Calculated properties

1. oxygen vacancy near the a-Al$_2$O$_3$/a-In$_3$GaZn$_2$O$_8$ interface, 2.1 Å into the amorphous Al2O3 from interface 2, total charge 0, reaction: the O vacancy + H2 → 2 H on its cations: HISS (remark: one path at one site in one model; may include a change elsewhere in the stack; not checked against measurements) energy of the final state relative to the neutral site alone and H2 in the gas -0.54 eV